Simulation summary

At the DFT (r2SCAN) level, orthorhombic MgRhZn in Amm2 shows a length of lattice vector a of 4.268 Å, a unit-cell edge length b of 3.095 Å, a unit cell dimension c of 13.25 Å, a calculated density of 7.311 g/cm3, a mean NN distance of 2.645 Å and a shortest bond length from Zn to its first coordination sphere of 2.631 Å.